{"formula": "silicon-I", "case": "Bi-vacancy complex, charge +1, spin 1, about Cs symmetry, nucleus: Si with 4 Si at 2.35 to 2.36 Å, 5.89 Å from the atom with the most spin, mean of 2 alike", "xc": "HSE06", "remark": "the ground state is unsure; the isotropic part lacks core polarization", "²⁹Si A-tensor principal component of least magnitude [MHz]": -4.17, "²⁹Si A-tensor principal component of second-largest magnitude [MHz]": -4.25, "²⁹Si HF tensor principal value Aii (largest in magnitude) [MHz]": -6.87}
{"formula": "4H-SiC", "sg": "P63mc", "case": "O on C's site next to Sc on Si's site, 4H polytype, charge 0, spin 1/2, on the hexagonal site of C and the quasi-cubic site of Si, about C1 symmetry, nucleus: Si with 4 C at 1.87 to 1.89 Å, 2.93 Å from the atom with the most spin", "xc": "HSE06", "remark": "the isotropic part lacks core polarization", "²⁹Si A-tensor principal component of least magnitude [MHz]": -30.6, "²⁹Si A-tensor principal component of second-largest magnitude [MHz]": -31.7, "²⁹Si HF tensor principal value Aii (largest in magnitude) [MHz]": -40.0}